Calculated properties

Task: estimate the transition-state theory on RPBE//r2SCAN+rVV10 result for the etch step (*O)3SiCl + Cl2(g) → (*O)2SiCl2 + *OCl (Cl2 breaking the Si-O back bond) on α-cristobalite SiO2(101) surface with 4.9 single silanols/nm² (in-plane cell area of 1.63 nm²) (remark: r2SCAN+rVV10 missed its lab check on barriers; a lower path may exist).
Answer: log10 of the rate of crossing the barrier in s⁻¹ (from the gas at 1 Torr, per free site, 25 °C) -52.5, log10 of the rate of crossing the barrier in s⁻¹ (from the gas at 1 Torr, per free site, 250 °C) -29.2 and log10 of the rate of crossing the barrier in s⁻¹ (from the gas at 1 Torr, per free site, 600 °C) -16.7

Task: estimate the transition-state theory on RPBE//r2SCAN+rVV10 result for the etch step (*Si)SiH3 + HF(g) → *SiH + SiH3F(g) (HF breaking the last Si-Si back bond) on Si(111) with one H on each top Si atom (cell area 1.15 nm²) (remark: r2SCAN+rVV10 missed its lab check on barriers).
Answer: log10 of the rate of crossing the barrier in s⁻¹ (from the gas at 1 Torr, per free site, 25 °C) -23.1, log10 of the rate of crossing the barrier in s⁻¹ (from the gas at 1 Torr, per free site, 250 °C) -12.0 and log10 of the rate of crossing the barrier in s⁻¹ (from the gas at 1 Torr, per free site, 600 °C) -6.1

Q: What does transition-state theory on HSE06-D3(BJ)//r2SCAN+rVV10 with a ωB97M-V cluster correction give for the etch step (*Ge)(*Si)Si(OH)2 + H2O(g) → (*Ge)Si(OH)3 + *SiH (H2O breaking the Si-Si back bond; once the site has reacted with 1 H2O) on H-terminated Si0.5Ge0.5(100)-(2×1) with one H per dimer atom (at the Si that starts bonded to O at 1.64, O at 1.65, Si at 2.36 and Ge at 2.41 Å, whose 2.36 Å bond breaks, 1.22 nm² cell) (remark: r2SCAN+rVV10 missed its lab check on barriers; one random arrangement of the alloy)?
A: The log10 of the rate of crossing the barrier in s⁻¹ (from the gas at 1 Torr, per free site, 25 °C) is -13.6, the log10 of the rate of crossing the barrier in s⁻¹ (from the gas at 1 Torr, per free site, 250 °C) is -7.0, the log10 of the rate of crossing the barrier in s⁻¹ (from the gas at 1 Torr, per free site, 600 °C) is -3.4, the log10 of the rate constant of crossing the barrier in s⁻¹ (from the adsorbed state, 25 °C) is -9.8, the log10 of the rate constant of crossing the barrier in s⁻¹ (from the adsorbed state, 250 °C) is -0.5 and the log10 of the rate constant of crossing the barrier in s⁻¹ (from the adsorbed state, 600 °C) is 4.4.